First-principles data

With PBEsol, we obtain for beta1-NiZn [P4/mmm] a lattice constant a of 2.664 Å, a lattice constant c of 3.224 Å, a density of 9.008 g/cm³, a mean distance to the nearest neighbour of 2.479 Å and a shortest distance between two atoms of 2.479 Å. In the lab, NiZn (P4/mmm) shows a = 3.87 Å (L1_0, face-centred tetragonal cell).
With r2SCAN+rVV10, we obtain for In6Te7Se [R3m] (far pair) (remark: doubtful) a density of states within about 0.4 eV of the Fermi level of 0.219 states/eV per atom.